DFT results

Within SevenNet-l3i5 (machine-learned potential), MgNi6In5 [C2/m, #12] is found to have a compression modulus of 118 GPa.

Within Stillinger-Weber (force field), Zn3Se2Te [F222, #22] is found to have a compression modulus of 74 GPa.

Within DFT (r2SCAN), BaSr2CaS4 [Cmmm, #65] is found to have a compression modulus of 52 GPa.

CoPt2Pd [R-3m, #166] was studied in EAM (force field), where its compression modulus equals 254 GPa.